Calculated properties

When the etch step (*O)SiF3 + Cl2(g) → *OCl + SiClF3(g) (Cl2 breaking the last Si-O back bond; once the site has reacted with 1 HF) on a-SiO2 with an areal fluorine density of 4.1×10¹⁴ cm⁻² (initial bond lengths at one Si site: Si–F 1.56, 1.56, 1.57 Å, Si–O 1.60 Å, cell area 1.45 nm²) is calculated with r²SCAN+rVV10 (remark: this method missed its lab check on barriers; a lower path may exist; one patch of a glass that a learned potential made; one site of one small amorphous model; the surface is metastable, as it has a lower form), the barrier height measured from the adsorbed state is 3.09 eV, the ETS relative to the separated reactants is 2.85 eV, the reverse barrier from the adsorbed products is 1.80 eV and the overall energy barrier, desorption included (largest energy rise from any state to any later state) is 3.09 eV.
We ran RPBE//r²SCAN+rVV10 on the reaction O-H* + AlMe3 → O-AlMe2* + CH4 (first ligand exchange) on β-Si3N4(0001) with 6.0 OH and 6.0 NH per nm² (1.50 nm² cell) (remark: r2SCAN+rVV10 missed its lab check on barriers) and found that its intrinsic activation energy (adsorbed state to transition state) is 0.54 eV, its energy of the transition state with respect to the infinitely separated reactants is 0.44 eV and its reverse barrier from the adsorbed products is 1.82 eV.
We ran HSE06-D3(BJ)//r²SCAN+rVV10 on the reaction I* + H* → HI(g) (recombinative desorption) at neighbouring atoms of two dimers in one row (Ge-I and Ge-H) on otherwise adsorbate-free Ge(001)-(2×1) (periodic surface cell, 2.56 nm²) (remark: r2SCAN+rVV10 missed its lab check on barriers; no saddle was found) and found that its activation energy is 2.15 eV.
We ran r²SCAN+rVV10 on the reaction Si-H* + SiH2(NMe2)2 → Si-SiH2(NMe2)* + HNMe2 (ligand exchange on a hydrogen-ended surface) on Si(100)-(2×1), with one H on each dimer atom (1.18 nm² cell) (remark: not checked against measurements; a higher saddle may lie on the way) and found that its intrinsic activation energy (adsorbed state to transition state) is 1.01 eV, its energy of the transition state with respect to the infinitely separated reactants is 0.50 eV and its reverse barrier, transition-state energy minus that of an intermediate is 0.40 eV.